Computed values

Crystal & Symmetry & Theory & Result \\
\hline
GeK2Te4 & P21/c & HSE & theoretical E_gap 1.7 eV \\
Co5Fe11 & P4/mmm & r²SCAN & elongation of the equilibrium crystal shape 1; flatness of the equilibrium crystal shape 1; weighted surface energy of the Wulff shape 2.774 J m⁻²; 5 nm particle formation energy 0.091 eV atom⁻¹; equilibrium morphology sphericity 0.97 \\